With r2SCAN+rVV10, we obtain for a surface Al atom (bonded to 4 O, and to N of the adsorbate; 1.6 Å below the adsorbate-free surface's top heavy atom) beside intact adsorbed aniline on hydroxylated α-Al2O3(0001) substrate with 5.1 × 10¹⁴ terminal and 5.1 × 10¹⁴ bridging OH groups per cm² (coverage 0.73 per nm²) (remark: at best metastable, as a reacted form is lower; a bond of the surface opens) an Al-O bond length (min) of 1.73 angstrom, a largest bond length d(Al–O) of 2.02 angstrom and a length of the Al-N bond to the adsorbed species of 2.03 angstrom.